DFT results

compound, case, theory, "length of the Si-Cl bond created by the reaction, measured in the product [angstrom]"
"Si(100)-(2×1), with one NH2 and one H on each dimer, and every NH2 on the same side of the row", "reaction Si-H* + MoCl5 → Si-Cl* + MoHCl4, 1.18 nm² cell", r2SCAN+rVV10, 2.11